{"formula": "gaseous CrBr3⁺", "case": "triplet, cation of: chromium tribromide", "xc": "PBE0-D3(BJ)//ωB97X-D3(BJ)", "remark": "a ground state's spin is unsure", "ΔE_elec (quintet − triplet) [eV]": 0.31}